Ru(C6H6)(chd)* to Ru(cyclo[CCHCHCHCHCH])(chd)* + H* conversion on the (10-15) surface of ruthenium precovered with 5.9 CO per nm², 1.69 nm² cell, chd: 1,3-cyclohexadiene
functional: harmonic transition-state theory on RPBE//rev-vdW-DF2
remark: any barrier to entering the layer is left out; may be too fast, as any rise to the separated fragments isn't counted
log10(reaction probability per collision from the gas) at 300 °C, site blocking by the layer ignored: -8.9

the reaction O2* → 2 O* on Rh(211) precovered with 7.5 O per nm², 1.07 nm² cell
functional: harmonic transition-state theory on rev-vdW-DF2
remark: this method missed its lab check on clean surfaces' barriers; the layer rearranges into a higher form than its reference, and a lower one may exist; any barrier to entering the layer is left out; no saddle, as the path falls straight to the products
log10(reaction probability per collision from the gas) at 300 °C, site blocking by the layer ignored: 0.0